Compound & Space group & Case & Functional & Remark & Result \\
\hline
bare amorphous InGaZnO4 & - & C atom (bonded to 2 H, C and Ga; one of 2 alike) of intact adsorbed GaEt3, coverage 0.86 per nm² & r²SCAN ΔSCF on r²SCAN+rVV10 geometries & not checked against measurements; one small patch, and a learned potential made the glass; partly dissociated, with a bond stretched by over 18%; at best metastable, as a reacted form is lower & core-level C 1s binding-energy shift (relative to C bonded to 2 H, C and Ga in gaseous GaEt3) 0.11 eV; initial-state part of the C 1s shift (relative to C bonded to 2 H, C and Ga in gaseous GaEt3) 1.12 eV; final-state (screening) part of the C 1s shift (relative to C bonded to 2 H, C and Ga in gaseous GaEt3) -1.01 eV \\
alpha-quartz SiO2 & P3221 & Sn on Si's site next to a vacancy of O, charge +1, spin 1/2, about C1 symmetry, nucleus: O with 1 Si at 1.60 Å and 1 Sn at 1.94 Å, 1.94 Å from the atom with the most spin & r²SCAN on HSE06 geometries & this charge is never the stable one; in a test radical the isotropic part was over 25% off the all-electron value & ¹⁷O isotropic hyperfine coupling constant -76.0 MHz; axial component of the ¹⁷O hyperfine tensor, (A∥ − A_iso)/2 -13.1 MHz \\
elementary step RuO₃* + * → RuO₂* + O* on Ru(101̄5) & - & - & rev-vdW-DF2 & the barrier may be too low, as DFT didn't follow the whole path & breaking Ru-O bond distance at the TS 2.48 Å; rigid-slab imaginary frequency at the first-order saddle point, given as a positive number 159 cm^-1; q_Bader(ads) at the TS -1.60 e; ZPE correction to the forward barrier -0.02 eV \\
In-Ga-Zn oxide (amorphous, 2:1:1 metal atomic ratio) & - & In atom (bonded to 6 O; to 5 O without the defect; 3.08 Å from the defect) at an O vacancy (charge +2; the missing O was bonded to 1 In and 2 Ga; nearest metals Ga at 2.3 Å, In at 2.5 Å, Ga at 2.6 Å, In at 3.1 Å and In at 3.6 Å) & r²SCAN & not checked against measurements; a learned potential made the glass; without the cell's charged background, about 0.2 eV higher per unit of positive charge; with the core hole its sign may differ & initial-state In 1s core-level binding energy shift relative to the In average in the defect-free film -0.40 eV; initial-state In 1s core-level shift (CLS) from the same atom's binding energy in the pristine structure -0.54 eV \\
the reaction CH3C(CH)O* → CH3CCH* + O* on Mo(110) & - & - & harmonic transition-state theory on rev-vdW-DF2 & this method missed its lab check on barriers & decadic logarithm of the forward rate coefficient in s⁻¹ at 200 °C 12.0; decadic logarithm of the forward rate coefficient in s⁻¹ at 300 °C 12.1; decadic logarithm of the forward rate coefficient in s⁻¹ at 400 °C 12.3; log10 kb (s⁻¹ per site, unit coverages) at 300 °C -8.0 \\
hydroxylated monoclinic HfO2(-111), with 2.3 terminal OH and 2.3 bridging OH per nm² & - & N atom (bonded to 3 F, and to Hf of the surface) of intact adsorbed NF3, coverage 0.76 per nm² & r²SCAN ΔSCF on r²SCAN+rVV10 geometries & not checked against measurements; at best metastable, as a reacted form is lower & N 1s CLS in the initial-state approximation, relative to N bonded to 3 F in an isolated NF₃ molecule 0.80 eV \\
In-Ga-Zn oxide (amorphous, 1:2:1 metal atomic ratio) & - & O atom (bonded to 2 Ga and 1 Zn at 1.81 to 2.00 Å), melt-quench model no. 1, without defects & r²SCAN with semicore states & such values missed their lab check; a learned potential made the glass & electric quadrupole coupling constant C_Q of the O-17 nucleus 6.03 MHz \\